Simulation summary

TiTa5C2N4 in Cm, monoclinic by PBE -> mean distance from the Ti site to its 3 nearest neighbours 2.032 Å